| Compound | Space group | Method | Result |
|---|---|---|---|
| Li₃CaF₅ | No. 63 | r²SCAN | bulk modulus B0 67 GPa |
| Hg₂TeCl₂ | No. 11 | HSE06 | calculated band gap 2.69 eV |